DFT results

hexagonal In2PAs (P-6m2) was studied in GFN1-xTB (tight binding) (remark: doubtful: it relaxed to a cell whose proportions differ from the given one's by over 8%), where its energy per atom referenced to the P-3m1-ordered phase with 12% unlike pairs equals 1.886 meV per atom.